Calculated properties

Task: estimate the DFT (PBEsol) result for CaSe2O5 (C2/c).
Answer: hole effective mass m_h* harmonically averaged over directions 2.975 m_0

Task: estimate the DFT (LDA) result for In2BiTe (R-3m).
Answer: average DOS within approximately ±0.2 eV of the Fermi level 0.360 states/eV per atom and average v_F 10.37 10⁵ m/s

Task: estimate the DFT (PBEsol) result for CaMgSb (I4/mmm).
Answer: average DOS within approximately ±0.2 eV of the Fermi level 0.256 states/eV per atom

Task: estimate the vdW-DF3-opt1 result for Ca3Sc2O6 (I4/mmm).
Answer: lowest Γ-point phonon frequency excluding acoustic modes (imaginary reported as negative) -104.1 cm⁻¹